Computed values

ZrCo5 (F-43m, no. 216) by GGA-PBE → largest atomic magnetic moment 1.72 μ_B, μ0M 1.02 T, modulus of the electron spin polarization P(EF) 69 %, ferromagnetic stabilization energy relative to the lowest competing magnetic order 102 meV per magnetic atom
BaTi2As2O (P4/mmm, no. 123) by r²SCAN → mean atomic volume 20 Å³ per atom
BaCo(CO3)2 (R-3m, no. 166) by PBEsol+U+V → fraction of d character at the top of the valence band in PBEsol+U+V 1 %, mean U_LR 8.52 eV, mean linear-response V (metal–ligand) 1.41 eV
Na2LiVO4 (Pc, no. 7) by GGA-PBE → net magnetic moment μ 0.0 μB/atom